First-principles data

hexagonal Pd2Ge (P63/mmc, #194), cell parameters taken from Pd2Si by r²SCAN => average nearest-neighbor distance 2.532 angstrom, average Ge-site bond length (3 nearest neighbors) 2.403 angstrom
trigonal WHfSTe3 (P3m1, #156), cell parameters taken from WMoSTe3 by rev-vdW-DF2 => average nearest-neighbor distance 2.674 angstrom, average Hf-site bond length (6 nearest neighbors) 2.697 angstrom
trigonal Li2ZrN2 (lithium zirconium nitride) (P-3m1, #164), +3% strain along the [11-20] axis, no transverse cell relaxation by GGA-PBEsol => average nearest-neighbor distance 2.108 angstrom, minimum distance from Li to its nearest neighbors 2.077 angstrom, d_max from Li to its first coordination shell 2.307 angstrom
monoclinic Ti4CN3 (C2/m, #12), (001) in-plane biaxial strain of +2.25%, no out-of-plane cell relaxation by r²SCAN => average nearest-neighbor distance 2.134 angstrom, minimum distance from C to its nearest neighbors 2.125 angstrom, d_max from C to its first coordination shell 2.157 angstrom
TiO2 (P3121), +1.6% uniaxial strain along [1-100], other dimensions held by GGA-PBEsol => average nearest-neighbor distance 1.814 angstrom, minimum distance from O to its nearest neighbors 1.812 angstrom, d_max from O to its first coordination shell 1.816 angstrom
monoclinic ordered Hf1.5Zr1.5N2O3 (Cm, #8), strained +1.5% in shear between [001] and [100] by r²SCAN => average nearest-neighbor distance 2.077 angstrom, minimum distance from Hf to its nearest neighbors 2.062 angstrom, d_max from Hf to its first coordination shell 2.300 angstrom
orthorhombic ordered W0.75Mo0.25Si2 (Cmmm, #65), (100) in-plane biaxial strain of +1%, no out-of-plane cell relaxation by r²SCAN => average nearest-neighbor distance 2.603 angstrom, minimum distance from W to its nearest neighbors 2.615 angstrom, d_max from W to its first coordination shell 2.645 angstrom
orthorhombic Nb2RuIrO8 (Cmmm, #65), +3% strain along the [010] axis, no transverse cell relaxation by GGA-PBE => average nearest-neighbor distance 2.026 angstrom, minimum distance from O to its nearest neighbors 2.006 angstrom, d_max from O to its first coordination shell 2.106 angstrom